Simulation summary

TiAuZn (P63/mmc) was studied in r2SCAN, where its L* (CIELAB colour) equals 81, its a* coordinate in CIELAB color space equals 1, its color parameter b* equals 9 and its C*ab equals 9.
Within r2SCAN, tetragonal InPd14Zr (P4/mmm) is found to have a L* (CIELAB colour) of 82, an a* coordinate in CIELAB color space of 1, a color parameter b* of 1 and a C*ab of 1.